Calculated properties

We ran MACE-MPA-0 (machine-learned potential) on trigonal Al$_{3}$RhRu$_{2}$ [P$\bar{3}$m1, #164] and found that its ΔE$_{mix}$ vs. Pm$\bar{3}$m RuAl and Pm$\bar{3}$m RhAl is -33.57 meV/atom.